Simulation summary

Compound	Symmetry	Theory	Remark	Result
tetragonal VAu	P4/nmm	r2SCAN+SOC	-	net magnetic moment μ 0.44 μB per atom
rhombohedral CaMgSe<sub>2</sub>	R-3m	r2SCAN	without LO-TO splitting	highest-frequency Γ mode without LO–TO splitting 290 cm-1